Simulation summary

PBEsol run on Si3C (P3m1), at 9 GPa finished: density of states within about 0.4 eV of the Fermi level = 0.301 states/eV per atom
HSE06 run on cadmium antimonide CdSb2 (P-3m1) finished: calculated band gap = 0.00 eV
MS-B86bl run on Ta2W2Cu (I4/mmm) finished: formation energy = 0.06 eV per atom
PBEsol run on V2In (I4/mmm), -1.5% uniaxial strain along [001] finished: volume = 15.4 Å³ per atom
r²SCAN0+SOC run on BaScSe2F (P4/mmm) finished: calculated smallest direct gap = 2.963 eV
WC run on SrTiF6 (R-3m), -2.25% biaxial strain in the (0001) plane, other dimensions held finished: calculated smallest direct gap = 4.490 eV
PET-OMat-S (machine-learned potential) run on LaYPd2 (P4/mmm) (remark: without LO-TO splitting) finished: highest zone-center phonon = 156 cm⁻¹
PET-OMat-S (machine-learned potential) run on thallium lead chloride Tl2PbCl6 (P-3m1) finished: lowest optical phonon at the zone centre (negative if imaginary) = -34.43 cm⁻¹
HSE06 run on AlB2-type chromium diboride (remark: without LO-TO splitting) finished: highest zone-center phonon = 920 cm⁻¹
PBEsol run on intermetallic MgTiAu2 (P6_3/mmc), keeping the MgScAu2 lattice (remark: doubtful) finished: resistivity from phonons at 300 K (in the basal plane) = 123.4 μΩ cm, resistivity from phonons at 300 K (along c) = 129.2 μΩ cm, electron-phonon coupling constant λ = 0.415, electrons' mean free path at 300 K = 3.615 nm
PET-OMat-S (machine-learned potential) run on Cu2HfTe3 (P21/m) (remark: without LO-TO splitting) finished: highest zone-center phonon = 197 cm⁻¹
vdW-DF3-opt2 run on Ag2ICl (P4/mmm) (remark: doubtful: the cell and its end members may not have kept one structure) finished: energy of mixing from AgCl and AgI in the Fm-3m structure = 22.17 meV/atom
PBEsol run on intermetallic NbPd2 (Immm) finished: density of states within about 0.2 eV of the Fermi level = 0.609 states/eV per atom, mean Fermi velocity = 5.575 10⁵ m/s, Drude plasma energy (mean over directions) = 6.055 eV, resistivity times mean free path, ρλ (mean over directions) = 8.160 10⁻¹⁶ Ω m²
r²SCAN+rVV10 run on vanadium disulfide (P6_3mc) finished: density of states within about 0.2 eV of the Fermi level = 0.360 states/eV per atom, spin polarisation near the Fermi level = 68.82 %, largest spin moment on one atom = 1.046 μB
OFR2 run on intermetallic Sc2RuNi (P4/mmm) finished: volume = 15.7 Å³ per atom
PBEsol run on Sr2Al2Si2PN5 (P1) finished: lowest optical phonon at the zone centre (negative if imaginary) = 95.15 cm⁻¹, mean electronic relative permittivity = 5.911, long-wavelength refractive index (mean over directions) = 2.431